[hybrid DFT (HSE06)] LaTaO4 (Cmc21): formation energy from the elements = -3.4 eV atom⁻¹
[r2SCAN+U] LiFeO2 (P-6m2): formation energy from the elements = -1.9 eV atom⁻¹; vs measured: LiFeO2 (cubic, Fm-3m): formation enthalpy = -769 kJ/mol, or -1.993 eV/atom (298 K)
[r2SCAN+rVV10] Cs4Ti2S7 (C2): formation energy from the elements = -1.5 eV atom⁻¹
[r2SCAN+rVV10] Te2I (Pmmm): formation energy from the elements = 0.0 eV atom⁻¹
[DFT (r2SCAN)] RbMn2P2H (C2/m): formation energy from the elements = -0.6 eV atom⁻¹
[r2SCANh] CaY2S4 (Pnma): formation energy from the elements = -2.5 eV atom⁻¹
[r2SCAN+rVV10] Rb2AgIrBr6 (R-3m): formation energy from the elements = -1.0 eV atom⁻¹
[hybrid DFT (HSE06)] CaAl2ThO6 (Pmn2_1): formation energy from the elements = -3.4 eV atom⁻¹
[r2SCAN+rVV10] CoSn(BO3)2 (R-3): formation energy from the elements = -2.2 eV atom⁻¹
[r2SCAN+U] Zn2MnWO6 (R3): formation energy from the elements = -1.9 eV atom⁻¹
[DFT (r2SCAN)] LaTh2FeSb6 (C222): formation energy from the elements = -0.8 eV atom⁻¹
[r2SCAN+rVV10] PdCl2 (R-3): formation energy from the elements = -0.7 eV atom⁻¹; vs measured: PdCl2 (phase not stated): formation enthalpy = -45.4 kcal/mol, or -0.656 eV/atom (298 K)